First-principles data

We ran DFT-HSE06 on ScIn3O6 (P-6m2) and found that its calculated Eg^dir is 3.085 eV. When HgCrF6 (R-3) is calculated with DFT-HSE06, the maximum site-projected spin moment is 1.735 μ_B. We ran r²SCAN+rVV10 on LaScPd2Ga2 (#164) and found that its atomic volume is 19.8 Å^3/atom. We ran SOGGA on Al4Si4As3P (#8) (remark: doubtful) and found that its mean clamped-ion dielectric constant is 11.15 and its long-wavelength index of refraction (isotropic average) is 3.339. We ran r²SCAN-L on W5Mo3 (#229) (remark: doubtful) and found that its DOS within ~0.2 eV of EF is 0.476 states/eV per atom. When Cd2Zn2S3Se (#35) (+2.4% uniaxial deformation along [010]) is calculated with BEEF-vdW, the strain energy is 2.303 meV per atom and the uniaxial tensile stress (negative in compression) is 1.365 GPa. When Nb4C3N (P4/mmm) (on the lattice of Hf4C3N) is calculated with DFT-r2SCAN, the DOS within ~0.2 eV of EF is 0.445 states/eV per atom. We ran DFT (LDA) on Ba3SSe2 (#164) and found that its ΔHf is -2.12 eV per atom. When LaPdGe2Si (I4mm) is calculated with AM05, the atomic volume is 19.2 Å^3/atom. We ran DFT-r2SCAN on NbOCl2Br (#12) (remark: doubtful) and found that its hole effective mass (harmonic mean over directions) is 3.227 m0. When LuZnPO (#166) (uniaxial strain ∥ [1-100]: -2.4%, transverse dimensions constant) is calculated with DFT-r2SCAN (remark: doubtful), the static dielectric constant κ is 17.2. When Ga2Al2Te5S (#8) is calculated with rVV10, the atomic volume is 29.4 Å^3/atom. We ran GFN1-xTB (tight binding) on SiGe7 (#115) (uniaxial strain ∥ [110]: -3%, transverse dimensions constant) and found that its lowest zone-center optical phonon frequency (negative if imaginary) is 48.53 cm-1. When NaMnCl3 (R-3) (-3% biaxial strain in the (11-20) plane) is calculated with DFT-PBEsol, the magnetic moment is 1.00 μ_B/atom. We ran PET-OMat-S (machine-learned potential) on KCs2BP2 (I4/mmm) (remark: without LO-TO splitting) and found that its highest optical phonon frequency at Γ is 1081 cm-1. When alpha-tellurium dioxide is calculated with DD-r²SCANH, the calculated electronic band gap is 4.80 eV. In experiments on TeO2 (P41212), the optical gap is 3.75 eV (α).